Calculations on a neutral interstitial Li atom in anti-CdCl2-type caesium oxide (R3̄m, rhombohedral) (36 atoms/cell) with DFT-r2SCAN (remark: doubtful: the moment doesn't fit the electron count, so bands are partly filled on this k-mesh) yield a net μ_spin per cell of 0.774 μ_B and a maximum spin magnetic moment on a single atom of 0.022 μ_B.

Calculations on a neutral interstitial H atom in orthorhombic rubidium thallium iodide (RbTl₃I₄) (Cmmm, orthorhombic) (32 atoms/cell) with DFT (LDA) yield a net μ_spin per cell of 1 μ_B and a maximum spin magnetic moment on a single atom of 0.379 μ_B.

Calculations on a P-for-O substitution (next to 3 Ca and 3 Mg) in trigonal calcium magnesium oxide (Ca₂MgO₃) (P3̄m1, trigonal) (on 1 of 12 sublattice sites) with optB86b-vdW yield a net μ_spin per cell of 0.998 μ_B and a maximum spin magnetic moment on a single atom of 0.289 μ_B.

With r2SCAN+D3(BJ), we obtain for a Hf-for-Ca substitution in davemaoite (calcium metasilicate) (Pm3̄m, cubic) (on 1 of 8 sublattice sites) a net μ_spin per cell of 1.926 μ_B and a maximum spin magnetic moment on a single atom of 1.063 μ_B.

Calculations on an As-for-Te substitution (site 1 of 4) in trigonal TaMoSe₂Te₂ (P3m1, trigonal) (on 1 of 12 sublattice sites) with HISS (remark: doubtful) yield a net μ_spin per cell of 6.517 μ_B and a maximum spin magnetic moment on a single atom of 0.631 μ_B.

With DFT-PBEsol, we obtain for a neutral Ag vacancy (4-fold site) in Ag5InF8 (I-4) (28-atom cell) a net μ_spin per cell of 1 μ_B and a maximum spin magnetic moment on a single atom of 0.428 μ_B.

Calculations on a neutral interstitial Li atom in orthorhombic Sc₂CrSbO₈ (Cmmm, orthorhombic) (24 atoms/cell) with HLE16 yield a net μ_spin per cell of 2.999 μ_B and a maximum spin magnetic moment on a single atom of 2.445 μ_B.

With r2SCAN+D3(BJ), we obtain for the neutral Ti vacancy (6-fold site) in monoclinic hafnium titanium vanadium oxide (HfTi₂VO₈) (Cm, monoclinic) (36 atoms/cell) a net μ_spin per cell of 1 μ_B and a maximum spin magnetic moment on a single atom of 0.780 μ_B.

Calculations on a neutral K self-interstitial in cubic CsKSiH₆ (F4̄3m, cubic) (72 atoms/cell) with MS1 (remark: doubtful: the moment doesn't fit the electron count, so bands are partly filled on this k-mesh) yield a net μ_spin per cell of 0.749 μ_B and a maximum spin magnetic moment on a single atom of 0.016 μ_B.

Calculations on a neutral S vacancy (site 4 of 4) in ZrSSe (P3m1) (36-atom cell) with r2SCAN+D3(BJ) (remark: doubtful: the moment doesn't fit the electron count, so bands are partly filled on this k-mesh) yield a net μ_spin per cell of 1.826 μ_B and a maximum spin magnetic moment on a single atom of 0.306 μ_B.

With DFT-HSE06, we obtain for a Mn-for-Fe substitution in tetragonal iron iridium oxide (FeIrO₄) (I4₁md, tetragonal) (on 1 of 4 sublattice sites) (remark: doubtful) a net μ_spin per cell of 0.998 μ_B and a maximum spin magnetic moment on a single atom of 2.949 μ_B.

With PBEsol+SOC, we obtain for a Zr-for-Zn substitution in cubic zinc telluride (on 1 of 16 sublattice sites) (remark: doubtful: the moment doesn't fit the electron count, so bands are partly filled on this k-mesh) a net μ_spin per cell of 1.746 μ_B, a maximum spin magnetic moment on a single atom of 0.957 μ_B and a magnitude of the largest atomic orbital magnetic moment of 0.051 μ_B.